We ran DFT-PBE on Ba2ZnMoO6 (space group Fm-3m) (at 12 GPa) (remark: doubtful) and found that its static dielectric constant ε_0 is 26. We ran DFT-PBE on monoclinic Ge₃SiO₈ (space group C2, monoclinic) ((010)-plane biaxial strain: -1.6%) and found that its static dielectric constant ε_0 is 5. We ran DFT-PBEsol on cubic AlB₃P₄ (space group P-43m, cubic) (under uniaxial strain of +1% in the [111] direction) (remark: doubtful) and found that its static dielectric constant ε_0 is 11. We ran DFT-PBEsol on CoAlO3 (space group R-3) (at 6 GPa) (remark: doubtful) and found that its static dielectric constant ε_0 is 12. As measured, Hf0.5Zr0.5O2 (alloy, mixed orthorhombic/tetragonal) has a static permittivity of 36 (298 K, 10 nm ALD film, oxygen-rich (10 s ozone dose), 1 kHz, zero bias, small-signal capacitance). When tetragonal HfZrO₄ (space group P-4m2, tetragonal) (-3% strain along the [001] axis, no transverse cell relaxation) is calculated with DFT-PBEsol, the static dielectric constant ε_0 is 38. When unstrained Sc2O3 (Ia-3) is measured, the static permittivity is 14.5. We ran DFT-PBEsol on rhombohedral Sc₂O₃ (space group R-3c, rhombohedral) (under uniaxial strain of -2% in the [0001] direction) and found that its static dielectric constant ε_0 is 20. We ran DFT-PBE on trigonal BAl₃N₄ (space group P3m1, trigonal) and found that its static dielectric constant ε_0 is 12. When rhombohedral Li₂TaSbO₆ (space group R3, rhombohedral) is calculated with DFT-PBEsol, the static dielectric constant ε_0 is 23. When trigonal Al₂PAs (space group P3m1, trigonal) (lattice fixed to that of Ga₂PAs) is calculated with DFT-PBE, the static dielectric constant ε_0 is 11. In the lab, unstrained BN (phase not stated) shows a static permittivity of 7.1 (298 K, from infrared measurement). When w-BN (space group P6₃mc, hexagonal) (under uniaxial strain of -1% in the [0001] direction) is calculated with DFT-PBEsol, the static dielectric constant ε_0 is 7. We ran DFT-PBEsol on defect chalcopyrite CdAl2S4 (space group I-4) and found that its static dielectric constant ε_0 is 8. When Ge3N4 (phase not stated) is measured, the static permittivity is 6.5 (film). We ran DFT-r2SCAN on trigonal Ge₃N₄ (space group P31c, trigonal) ((0001)-plane biaxial strain: -1.6%) and found that its static dielectric constant ε_0 is 9. We ran DFT-PBE on tetragonal GeSiO₄ (space group I-4, tetragonal) (under biaxial strain of +2.25% in the (001) plane, other dimensions fixed) and found that its static dielectric constant ε_0 is 5. We ran DFT-PBEsol on tetragonal InPS₄ (space group I-4, tetragonal) ((100)-plane biaxial strain: -1.5%) and found that its static dielectric constant ε_0 is 10. We ran DFT-PBEsol on InGaO₃ II ((0001)-plane biaxial strain: +2%) and found that its static dielectric constant ε_0 is 13. In experiments on unstrained KMgF3 (Pm-3m), the static permittivity is 5.98. When cubic perovskite KMgF₃ ((001)-plane biaxial strain: +2%) is calculated with DFT-PBEsol, the static dielectric constant ε_0 is 8.